Computed values

| formula | case | theory | remark | result |
|---|---|---|---|---|
| 4-layer GaS with AbbA CaaC AbbA BaaB stacking | stacking order: bottom → top, anions: uppercase | optB86b-vdW | not checked against measurements | difference in mean electrostatic potential at the atomic sites (layer 2 minus layer 1, counted from the bottom) 22.5 mV; difference in mean electrostatic potential at the atomic sites (layer 3 minus layer 2, counted from the bottom) -15.3 mV; difference in mean electrostatic potential at the atomic sites (layer 4 minus layer 3, counted from the bottom) -6.9 mV |
| WS2 6-layer with stacking sequence AbA/BcB/AbA/CaC/BcB/CaC | stacking order: bottom → top, anions: uppercase | r²SCAN+rVV10 | not checked against measurements | difference in mean electrostatic potential at the atomic sites (layer 2 minus layer 1, counted from the bottom) -45.9 mV; electron transfer into layer 2 from the underlying layer 1 1.65 ×10¹² cm⁻²; difference in mean electrostatic potential at the atomic sites (layer 3 minus layer 2, counted from the bottom) 54.9 mV; electron transfer into layer 3 from the underlying layer 2 -1.71 ×10¹² cm⁻²; difference in mean electrostatic potential at the atomic sites (layer 4 minus layer 3, counted from the bottom) 55.2 mV; electron transfer into layer 4 from the underlying layer 3 -1.70 ×10¹² cm⁻² |
| a 6-layer stack of BN in Ab Bc Ab Bc Ca Ab stacking | sites lettered from the bottom, anions in capitals | r²SCAN+rVV10 | not checked against measurements | difference in mean electrostatic potential at the atomic sites (layer 2 minus layer 1, counted from the bottom) 139.2 mV; electron transfer into layer 2 from the underlying layer 1 -3.30 ×10¹² cm⁻²; difference in mean electrostatic potential at the atomic sites (layer 3 minus layer 2, counted from the bottom) -114.5 mV; electron transfer into layer 3 from the underlying layer 2 3.27 ×10¹² cm⁻²; difference in mean electrostatic potential at the atomic sites (layer 4 minus layer 3, counted from the bottom) 121.4 mV; electron transfer into layer 4 from the underlying layer 3 -3.27 ×10¹² cm⁻² |